[HSE06+D3] monoclinic BaTe2F10 (C2/c): E_f = -2.66 eV atom⁻¹
[r2SCAN meta-GGA] orthorhombic Li3VO4 (Pmn21): E_f = -2.55 eV atom⁻¹
[r2SCAN+rVV10] AuInTe2 (I-42d): E_f = -0.24 eV atom⁻¹
[r2SCAN+rVV10] monoclinic Cu2ZnAs2 (C2): E_f = -0.07 eV atom⁻¹
[r2SCAN+rVV10] orthorhombic LiZrON (Pmmn): E_f = -2.35 eV atom⁻¹
[r2SCAN meta-GGA] tetragonal ordered Sn0.375Ge0.625 (I4/mmm): E_f = 0.30 eV atom⁻¹
[r2SCAN+rVV10] monoclinic MoTe (C2/m): E_f = -0.25 eV atom⁻¹
[r2SCAN meta-GGA] NiBe3O (P-4m2): E_f = -1.13 eV atom⁻¹
[r2SCAN meta-GGA] triclinic Y2TaO5 (P-1): E_f = -3.40 eV atom⁻¹
[r2SCAN meta-GGA] hexagonal TiTa2Nb2S8 (P-6m2): E_f = -1.40 eV atom⁻¹
[r2SCAN meta-GGA] orthorhombic V4MnNiIrSn (Pmmm): E_f = -0.27 eV atom⁻¹
[r2SCAN meta-GGA] orthorhombic K6Ag6BrF23 (Fmm2): E_f = -1.87 eV atom⁻¹
[r2SCAN meta-GGA] BaTi2Se5 (R3m): E_f = -1.57 eV atom⁻¹
[r2SCAN+U] triclinic Mg6Mo2O9 (P-1): E_f = -2.70 eV atom⁻¹
[r2SCAN meta-GGA] monoclinic CoPd5Bi4Se4 (C2): E_f = -0.31 eV atom⁻¹
[r2SCAN meta-GGA] tetragonal VPd5 (I41/amd): E_f = -0.22 eV atom⁻¹
[r2SCAN meta-GGA] RbKAgO(NO3) (P2): E_f = -0.93 eV atom⁻¹
[r2SCAN+rVV10] monoclinic Zn2ZrTiTe6 (Pm), non-spin-polarized: E_f = -0.73 eV atom⁻¹
[DFT (PBEsol)] hexagonal YCr6Sn2Ge4 (P6/mmm): E_f = -0.16 eV atom⁻¹
[r2SCAN meta-GGA] TaF (P-1): E_f = -2.04 eV atom⁻¹
[r2SCAN+U] rhombohedral CuMnInO3 (R3m): E_f = -1.61 eV atom⁻¹
[r2SCAN meta-GGA] rhombohedral HgFeO3 (R-3c): E_f = -0.90 eV atom⁻¹
[r2SCAN+rVV10] monoclinic YCoGaTe5 (C2/m): E_f = -0.67 eV atom⁻¹
[r2SCAN meta-GGA] triclinic SnGeC (P-1): E_f = 0.05 eV atom⁻¹